{"compound": "AlH3(NEtMe2) adsorbed on bare Cu(111)", "system": "coverage 1.14 per nm², intact", "method": "r²SCAN+rVV10", "remark": "at best metastable, as a reacted form is lower in r2SCAN+rVV10", "shortest bond from adsorbate Al to surface Cu [Å]": 2.46, "shortest bond from adsorbate H to surface Cu [Å]": 1.60, "largest change in Al-H bond length on adsorption [Å]": 0.178, "largest change in Al-N bond length on adsorption [Å]": 0.017}